{"compound": "Ni3AuN", "space_group": "P63/mmc", "method": "DFT-r2SCAN", "incompressibility [GPa]": 194}